{"compound": "Rb2CoC2O6", "space_group": "Fdd2", "method": "PBE+U", "a [Å]": 12.17, "b-axis lattice constant [Å]": 17.94, "lattice parameter c [Å]": 6.745}
{"compound": "Fe2Ni3", "space_group": "P-3m1", "system": "-1.5% biaxial strain in the (0001) plane", "method": "PBE", "a [Å]": 2.471, "lattice parameter c [Å]": 20.81, "D_calc [g/cm^3]": 8.682, "mean nearest-neighbour (NN) spacing [Å]": 2.471, "minimum distance from Ni to its nearest neighbors [Å]": 2.471, "distance from nickel to the furthest atom in its first coordination sphere [Å]": 2.531}
{"compound": "Pt3Pd3GeSi2", "space_group": "P-62m", "system": "(0001)-plane biaxial strain: +1.2%", "method": "r2SCAN", "a [Å]": 6.525, "lattice parameter c [Å]": 3.641, "D_calc [g/cm^3]": 12.78, "mean nearest-neighbour (NN) spacing [Å]": 2.463, "minimum distance from Pd to its nearest neighbors [Å]": 2.570, "distance from palladium to the furthest atom in its first coordination sphere [Å]": 2.923}
{"compound": "CdSn4S2Te3", "space_group": "I4mm", "system": "under 1 GPa pressure", "method": "r2SCAN", "a [Å]": 4.280, "lattice parameter c [Å]": 30.96, "D_calc [g/cm^3]": 6.056, "mean nearest-neighbour (NN) spacing [Å]": 2.856, "first-shell ⟨d⟩ at the Cd site [Å]": 2.686}